Computed values

rock-salt ScP in Fm-3m by PET-OMAD-S (machine-learned potential) → shear modulus (Hill average) 58.77 GPa, Young's modulus (Hill average) 147.6 GPa, elastic constant C11 240.7 GPa, elastic constant C12 30.81 GPa, elastic constant C44 39.03 GPa, highest zone-centre vibration of the computed cell 330.4 cm⁻¹
CuPd2Y3 in P4/mmm by r2SCAN → phonon-limited resistivity at 300 K 19.0 μΩ cm
AsAuCs2 in Cmcm, pressure: 4 GPa by rSCAN → calculated smallest direct gap 0.987 eV
AuCuEr2 in Fm-3m by HSE06 → lowest optical phonon at the zone centre (negative if imaginary) 56.86 cm⁻¹
AlCd4Zn2 in I4/mmm by HSE06 → calculated band gap 0.00 eV
Rh2Sn2Sr in I4/mmm by rev-vdW-DF2 → density of states within about 0.2 eV of the Fermi level 0.404 states/eV per atom
GeO4Sn in Pmmm, uniaxially strained by +4.5% along [100] by HSE06 (remark: without LO-TO splitting) → highest zone-center phonon 868 cm⁻¹
Al4GaN5 in Immm, uniaxially strained by -3% along [010] by PBEsol → volume 8.4 Å³ per atom